K₃MgIr₂O₉ (potassium magnesium iridium oxide) (P6₃/mmc, #194) was studied in DFT-r2SCAN, where its enthalpy of formation equals -1.4 eV atom⁻¹.